Computed values

Within binary-encounter-Bethe (BEB) theory on G0W0 levels//ωB97X-D3(BJ), gaseous Fe(chd)(CO)2 (name: dicarbonyl(1,3-cyclohexadiene)iron) (remark: not checked against measurements; a ground state's spin is unsure) is found to have a total cross section for ionization by electron impact at 50 eV of 23.5 Å², a total cross section for ionization by electron impact at 70 eV of 25.5 Å², a total cross section for ionization by electron impact at 100 eV of 25.5 Å², a total cross section for ionization by electron impact at 200 eV of 21.3 Å², a total cross section for ionization by electron impact at 500 eV of 13.1 Å² and a total cross section for ionization by electron impact at 1000 eV of 8.10 Å². Within rev-vdW-DF2, solid Lu(C13H28N3)(C5H5)2 (C13H28N3 has SMILES CC(C)N=C([N-]C(C)C)N(C(C)C)C(C)C) (molecular crystal, space group P21/c, 4 formula units per primitive cell, hypothetical packing copied from the Y analogue) is found to have an average lutetium–nitrogen bond length of 2.263 Å, an average lutetium–carbon bond length of 2.602 Å, a closest intermolecular C···H contact of 2.65 Å, a shortest intermolecular H···H distance of 2.17 Å and a shortest intermolecular C···C distance of 3.56 Å. Within HSEsol, Sc on Al's site next to Y on Al's site in wurtzite AlN in P63mc (in its lowest form at each charge) (remark: not checked against measurements) is found to have a P$_{min}$ (q = -1, E$_F$ at VBM), lowest principal value of the elastic dipole tensor P$_{ij}$ (P > 0 for expansion) of 19.6 eV, a P$_2$ (principal elastic dipole components ordered P$_1$ ≤ P$_2$ ≤ P$_3$, positive = expansive), q = -1, E$_F$ = E$_{VBM}$ of 33.0 eV and a P$_1$ in the -1 charge state for E$_F$ = E$_v$ (elastic dipole principal values ordered P$_1$ ≥ P$_2$ ≥ P$_3$, positive for dilatation of the crystal) of 35.9 eV. Within r2SCAN with semicore states, an O atom (bonded to 1 In and 2 Ga at 1.82 to 2.14 Å) in amorphous indium gallium oxide with an atomic In:Ga ratio of 2:1 (defect-free, quenched sample 5) (remark: such values missed their lab check; a learned potential made the glass; the sign means little, as η is near 1) is found to have a ¹⁷O QCC (C_Q) of 4.21 MHz.